First-principles data

HSE06 on r²SCAN+rVV10 geometries predicts that AlN, layered hexagonal, buckling suppressed by constraint, Hf dopant on 6.25% and compensating V_cation on 2.08% of cation sites (epitaxially strained to the (0001) plane of the wurtzite phase at +3% biaxial strain, single Al44Hf3N48 SQS) (remark: not checked against measurements) has an energy referenced to the wurtzite film of 164.3 meV per formula unit.
DFT-LDA predicts that layered hexagonal ZnO doped with 25 cat% Ca, held flat (epitaxially strained to the (0001) plane of the wurtzite phase at -3% biaxial strain, single Zn36Ca12O48 SQS) (remark: not checked against measurements) has an energy referenced to the wurtzite film of 284.4 meV per formula unit.